MACE-MPA-0+D3(BJ) (machine-learned potential) predicts that orthorhombic BaPbHf2O6 in Pmm2, No. 25 (+2.4% uniaxial deformation along [001]) has a strain energy E_s of 5.292 meV atom⁻¹ and a uniaxial stress (tension positive) of 4.455 GPa.
PET-OMAD-S (machine-learned potential) gives MgCd4Se5 in I-4m2 (+1% uniaxial strain along [110]) a strain energy E_s of 0.213 meV atom⁻¹ and a uniaxial stress (tension positive) of 0.243 GPa.